Calculated properties

S on O's site next to interstitial Li in monoclinic HfO2 in P21/c (charge +1, on the O site with 3 Hf at 2.04 to 2.14 Å) was studied in r2SCAN meta-GGA, where its Bader charge of O (one atom 3.9 Å from the defect's centre, the lower in value of 2 sorts there) equals -1.36 e, its Bader charge of O (one atom 3.9 Å from the defect's centre, the higher in value of 2 sorts there) equals -1.28 e, its Bader charge of O (one atom 4.0 Å from the defect's centre) equals -1.33 e and its Bader charge of Hf (one atom 4.1 Å from the defect's centre) equals 2.64 e.

lanthanum and tantalum co-doped tetragonal-phase Hf0.5Zr0.5O2 (P42/nmc), at 6.25% and 6.25% of cation sites, respectively (lattice-matched to the polar phase's (001) plane under 0% biaxial strain, own minimum-energy orientation, cation disorder from a single Hf14Zr14La2Ta2O64 SQS) was studied in HSE06 on r²SCAN+rVV10 geometries (remark: the same calculation in r2SCAN+rVV10 missed its lab check; the tetragonal cell is distorted, and is tetragonal only on average), where its energy relative to the polar Pca21 film equals 26.7 meV per formula unit.

the first transition state in the aqueous acid hydrolysis of the In-P bond of In(OH)2(H2O)-PH2 (a cluster model of InP) with H3O⁺ (3 further explicit waters, etchant at 1 mol/L, hydrolysis; at this point: 3 H transfers) was studied in B3LYP-D4/C-PCM, where its In-P distance (bond to the leaving group) equals 2.523 Å and its magnitude of the imaginary frequency equals 1142 cm-1.

wurtzite ZnS doped with 25% Mg on the cation sites (no applied stress, one SQS realization with cell contents Zn36Mg12S48, uniformly poled (one domain)) was studied in r²SCAN+rVV10 (remark: not checked against measurements), where its piezoelectric constant d33 equals 4.1 pm/V, its piezoelectric constant d31 equals -2.3 pm/V, its piezoelectric constant d15 equals -6.3 pm/V and its piezoelectric constant d33,f of a clamped film (along c) equals 2.51 pm/V.

A silicon–silicon defect pair (Si_Hf–Si_Hf) in zircon-type hafnium orthosilicate (charge +3, spin 3/2, about C1 symmetry, nucleus: O with 1 Si at 1.70 Å and 1 Hf at 2.36 Å, with the most spin) was studied in r²SCAN on HSE06 geometries, where its quadrupole coupling eQVzz/h of ¹⁷O equals -13.6 MHz and its net spin on the atom (in its Voronoi cell) equals 0.833 electrons.

interstitial H in amorphous In-Hf oxide (In:Hf = 5:1) (155-atom sample no. 1) was studied in HSE06 + transition-state theory with r²SCAN prefactors (remark: a learned potential made the glass; the activation energy is too high, to judge by measurements on In-Ga-Zn oxides), where its log10 of the defect's diffusivity in cm²/s (charge +1, at 100 °C) equals -18.5, its log10 of the defect's diffusivity in cm²/s (charge +1, at 200 °C) equals -14.9, its log10 of the defect's diffusivity in cm²/s (charge +1, at 300 °C) equals -12.5 and its log10 of the defect's diffusivity in cm²/s (charge +1, at 400 °C) equals -10.8.

Within r2SCAN meta-GGA, a Zn atom (bonded to 4 O and 1 H; to 4 O without the defect; 1.77 Å from the defect) at an O vacancy holding one H (charge -1; as H on metal; the missing O was bonded to 1 In, 1 Ga and 2 Zn; nearest metals Ga at 1.8 Å, Zn at 2.1 Å, In at 2.4 Å, Zn at 2.7 Å and Ga at 3.2 Å) in amorphous 3:2:1 indium-gallium-zinc oxide (remark: such values missed their lab check; a learned potential made the glass; it may ionize in a larger cell; metals trap two of the electrons, and in HSE06 such forms are almost never as stable as charge +1) is found to have a quadrupole coupling C_Q of ⁶⁷Zn of -19.2 MHz and a field-gradient asymmetry η of 0.72.

Within r2SCAN meta-GGA, interstitial O near the interface of amorphous ZrO2 on amorphous Al2O3 (4.9 Å into the amorphous Al2O3 from interface 1, bonded to 2 Al + 1 O at charge +2, bonded to 4 Al at charge -2, Fermi level at the VBM of amorphous ZrO2, against O2 molecules) (remark: one site in one model; not checked against measurements) is found to have a formation energy (charge +1) of 0.79 eV and a formation energy (charge 0) of 0.92 eV.

Within r2SCAN meta-GGA, vanadium incorporated on the gallium sublattice in gallium antimonide-I (spin state with total moment 2 μB for defect charge 0 and 3 μB for defect charge -1) (remark: one charge would lose its carrier to a band; such values missed their lab check) is found to have a relaxation energy (charge 0, from the geometry of charge -1) of 0.11 eV, a Huang Rhys factor (charge 0, from the geometry of charge -1) of 13, an effective phonon energy (charge 0, along the 0/-1 configuration coordinate) of 9 meV, a relaxation energy (charge -1, from the geometry of charge 0) of 0.11 eV, a Huang Rhys factor (charge -1, from the geometry of charge 0) of 12 and an effective phonon energy (charge -1, along the 0/-1 configuration coordinate) of 9 meV.

A tellurium–germanium defect pair (Te_Si–Ge_Si) in c-silicon (charge 0, atom: Si with 3 Si at 2.34 Å and 1 Te at 2.63 Å, 2.6 Å from the defect) was studied in r²SCAN ΔSCF (remark: such values missed their lab check; one k-point can split like atoms by about 0.3 eV; the frozen core may make Si's shifts 10 to 20% too large), where its initial-state part of the Si 2p shift (relative to the perfect crystal) equals 0.65 eV.

Within RPBE//rev-vdW-DF2, Ni(dmap)2 adsorbed on Ni/Si-terminated NiSi(111) precovered with 7.8 Ni per nm² (1.54 nm² cell, dmap: 1-dimethylamino-2-propoxide) (remark: the same calculation in rev-vdW-DF2 missed its lab check on clean surfaces) is found to have an adsorption energy (negative if bound) of -0.93 eV.

A selenium–beryllium defect pair (Se_P–Be_In) in zinc-blende indium(III) phosphide (charge 0, C3v symmetry, local vibrational mode: the 2nd highest of 4) was studied in HSE06 at r²SCAN's lattice (remark: may lie within the host's longitudinal optical band), where its harmonic wavenumber (64-site cell, one k-point) equals 360 cm-1.

the reaction Ti(CH3)Cl3(g) + 7/2 SiH3CH3(g) → TiSi2(s) + 3/2 SiCl2(g) + 3 H2(g) + 9/2 CH4(g) was studied in ωB97M-V with measured sublimation enthalpies and rev-vdW-DF2's formation energy of the solid (remark: this method missed its lab check), where its reaction enthalpy at 298 K equals -0.74 eV.

the dissociation of adsorbed SiH3Cl into adsorbed SiH2Cl and H on the Br-covered, Si-terminated TaSi2(10-12) surface (7.9 Br nm⁻²) (1.53 nm² surface supercell) was studied in rev-vdW-DF2 (remark: the layer has a lower arrangement that the search missed; the surface itself rearranges; may include a further rebuilding of the surface), where its Si-H distance in the transition state (breaking bond) equals 1.99 Å, its magnitude of the transition state's imaginary frequency (rigid slab) equals 146 cm-1, its net Bader charge on the adsorbate in the transition state equals -0.38 e and its zero-point correction to the forward barrier equals -0.03 eV.

The band of the O-H stretch of hydrogen-bonded OH bonded to Si (the higher in wavenumber of 2 such; one mode per cell) at the reacting site after the step O-H* + O-Hf(OH)3* → (O)2Hf(OH)2* + H2O (earlier: HfCl4 binds at O-H and loses Cl as HCl, then H2O replaces the grafted group's Cl with OH, releasing HCl (three times)) on amorphous SiO2 with 4.1 OH per nm² (1.5 nm² cell) was studied in GGA-PBEsol (remark: one small patch, and a learned potential made the glass; the product may have lower forms), where its mean length of the stretching bonds equals 0.999 Å.

Within RPBE//r²SCAN+rVV10, the reaction Cr* + 3 F* + Al(CH3)3(g) → Cr vacancy + CrF2(CH3)(g) + AlF(CH3)2(g) at a top Cr atom (originally bonded to 5 F) on CrF3(01-12) at its fivefold site (1.27 nm² cell) (remark: r2SCAN+rVV10 missed its lab check on which materials etch; includes a rearrangement of the surface; its electronic state is in doubt) is found to have an overall reaction energy per atom removed of 2.55 eV.

An In atom (bonded to 5 O; 2.95 Å from the defect) at interstitial H (charge +1; as a hydroxyl; nearest metals Zn at 2.4 Å, Ga at 2.5 Å, In at 2.7 Å, In at 2.7 Å and In at 3.0 Å) in amorphous 5:1:6 indium-gallium-zinc oxide was studied in r2SCAN meta-GGA (remark: such values missed their lab check, which had only other elements; a learned potential made the glass; includes a lasting rearrangement of the glass), where its quadrupole coupling C_Q of ¹¹⁵In equals 263 MHz and its field-gradient asymmetry η equals 0.78.

Within r²SCAN+rVV10, the band of the antisymmetric deformation of CH3 bonded to N (mixed with the umbrella of CH3 bonded to N; the higher in wavenumber of 2 such; 2 modes per cell) at the reacting site after the step SiMe3* → SiMe2* + Me* (earlier: SiMe3(NMe2) dissociates at its bond to NMe2) on Ru(0001) (clean) (1.0 nm² supercell) (remark: not checked against measurements; the product may have lower forms) is found to have an infrared intensity (per cell, field normal to the surface) of 4.5 km/mol.

F on O's site next to Ga on Sn's site in rutile SnO2 in P42/mnm (charge +1, spin 1/2, about Cs symmetry, nucleus: O with 1 Ga at 2.18 Å and 2 Sn at 2.20 to 2.21 Å, with the most spin) was studied in HSE06 hybrid DFT, where its principal ¹⁷O hyperfine value (smallest in size) equals 78.3 MHz, its principal ¹⁷O hyperfine value (middle in size) equals 79.0 MHz, its principal ¹⁷O hyperfine value (largest in size) equals -317 MHz and its core-polarization part of the isotropic ¹⁷O hyperfine coupling equals 114 MHz.

Within r2SCAN meta-GGA, the recoil ejection of F from the surface of initially clean asymmetric-dimer Ge(100)-p(2×2) with F added to a coverage of 1.6 × 10¹⁴ atoms/cm² (outermost F coordinated to 1 Ge of the surface, kicked straight out along the normal, lateral cell area 1.28 nm², 0 K) (remark: Bader's method divides the host's own bonds unreliably) is found to have a mean Bader charge of the Ge bonded to it (before the kick) of 0.60 e.

lutetium-doped TiO2 anatase with interstitial hydrogen (1 Lu in place of Ti and 1 H_int in 16 formula units) (unstressed, most stable arrangement identified, Pm space group) was studied in r²SCAN+rVV10 (remark: not checked against measurements), where its mean bond length of Ti equals 1.945 Å, its shortest bond of Ti equals 1.850 Å, its effective coordination number of Ti equals 5.9, its largest displacement of Ti from its ideal site equals 0.14 Å, its mean bond length of Lu equals 2.128 Å and its shortest bond of Lu equals 2.072 Å.

Within harmonic transition-state theory on r²SCAN+rVV10//rev-vdW-DF2, the surface reaction Ta(NH)I3(a) → TaNI3(a) + H(a) on the N termination of ε-TaN(10-11) (remark: the same calculation in rev-vdW-DF2 missed its lab check on barriers; a pose with a barely broken bond is lower; further bonds break past the saddle) is found to have a log10 of the forward rate constant in s⁻¹ (200 °C) of 2.0, a log10 of the forward rate constant in s⁻¹ (300 °C) of 3.9 and a log10 of the forward rate constant in s⁻¹ (400 °C) of 5.2.

the IrCl(CO)3/IrAl(110) adsorption system (Al/Ir-terminated, 3.9 C2H5/nm² preadsorbed) (1.02 nm² surface supercell) was studied in optB88-vdW//rev-vdW-DF2 (remark: the same calculation in rev-vdW-DF2 missed its lab check on clean surfaces; an adsorbed state may be short-lived; it may split as it lands), where its change in adsorption energy from the clean surface (positive if weaker) equals 0.18 eV.

The added Zr atom (originally bonded to 6 F) carrying 1 OiPr (the surface has 1 F fewer) on β-ZrF4(100) with one added ZrF4 unit (1.54 nm² cell) was studied in r²SCAN+rVV10, where its Bader charge of the Zr atom equals 2.81 e, its total Bader charge of the ligands equals -0.50 e, its outward displacement of the Zr atom equals -0.38 Å, its length of the Zr atom's shortest bond to the surface equals 2.02 Å and its number of the Zr atom's remaining bonds to the surface equals 5.